B2GP-PLYP-D3(BJ)//ωB97X-D3(BJ) run on gaseous InF2Cl, name: chlorodifluoroindium (remark: not checked against measurements) finished: vertical ionisation energy (VIE) = 12.52 eV, first adiabatic ionization energy = 11.70 eV, EA_v = 1.34 eV, electron affinity E(optimized neutral) − E(optimized anion) = 2.46 eV, negative-ion vertical detachment energy = 3.54 eV
HSE06 run on SnCa2Ge2 (space group P4/mbm, No. 127), r²SCAN geometry finished: G/A (ballistic) across (001) = 0.253 ×10¹⁵ S/m², G/A (ballistic) across (100) = 0.410 ×10¹⁵ S/m², G/A (ballistic) across (110) = 0.395 ×10¹⁵ S/m², G/A (ballistic) across (101) = 0.359 ×10¹⁵ S/m², G/A (ballistic) across (111) = 0.376 ×10¹⁵ S/m²
rev-vdW-DF2 on r²SCAN+rVV10 geometries run on amorphous HfAl2O5, one H2O molecule, at one cell's bottleneck, centred 1.73 Å from the nearest atom of the undisturbed glass, closest contact H to O 1.30 Å (remark: not checked against measurements; a learned potential made the glass; for the intact gas, which may also react with the glass) finished: bottleneck energy of the easiest permeation path through the glass, relative to the permeant in vacuum = 1.52 eV
HSE06//r²SCAN+rVV10 run on hydroxylated α-quartz SiO2(0001) with 9.7 geminal silanols per nm², after adsorption of 1.4 HCl per nm², reaction HCl(g) → HCl(surface, split or whole), simulation cell with a 1.44 nm² cross-section parallel to the surface (remark: not checked against measurements) finished: cumulative average reaction energy up to this coverage, starting from zero = -0.17 eV, mean ΔE_rxn from 0.7 nm⁻² up to this coverage = -0.17 eV
r²SCAN run on SiC (space group P6_3mc, No. 186), substitutional Sn on the Si site at the C core of the basal 90° Shockley partial dislocation, 4H polytype, Burgers vector 1/3⟨1-100⟩, line along ⟨11-20⟩, glide plane (0001), core structure: glide set, with the double-period reconstruction, one defect per 12.3 Å of line (remark: this method missed its lab check in Si) finished: defect–dislocation interaction energy at defect charge q = 0, with attraction counted as positive = 0.98 eV
LAK on r²SCAN geometries run on Ga-Zn-O in the amorphous phase (Ga:Zn at. ratio 1:1), Zn atom (neighbours O at 1.94, 2.00, 2.04 and 2.44 Å; nearest metal Ga at 2.65 Å; 2.19 Å from the defect) at an O vacancy (charge +1; the missing O was bonded to 1 Ga and 2 Zn; nearest metals Ga at 1.5 Å, Zn at 2.1 Å, Zn at 2.2 Å, Ga at 2.9 Å and Ga at 3.2 Å) (remark: not checked against measurements; a learned potential made the glass; the isotropic part lacks core polarization; this form is never the stable one in HSE06) finished: a_iso(⁶⁷Zn) = 220 MHz, ⁶⁷Zn hyperfine coupling A_xx (smallest-magnitude principal value) = 209 MHz, ⁶⁷Zn hyperfine coupling A_yy (intermediate-magnitude principal value) = 213 MHz, ⁶⁷Zn hyperfine principal value (largest in magnitude) = 237 MHz
r²SCAN run on Si-I, Fe interstitial (Fe_{i}), charge-neutral, N↑ − N↓ = 2 finished: direction-independent on-site spring constant k of iron = 5.4 eV/Å²
r²SCAN on r²SCAN+rVV10 geometries run on amorphous Al2SiO5, reaction Si-O + HF → Si-F + H-O of one molecule with one Si-O bond, at one 1.7 Å bond picked as typical, with the attacked Si bonded to 4 O, and the leaving O to 2 Si and 1 Al at angles of 92° and 139° to the bond (remark: barely checked against measurements; a learned potential made the glass; other bonds change too; probably about 0.2 eV too low, to judge by coupled cluster on molecules; the search is unsure in glasses with a metal; includes a lasting rearrangement of the glass) finished: relative TS energy ΔE_TS (w.r.t. the gas-phase reactant and guest-free glass) = 1.22 eV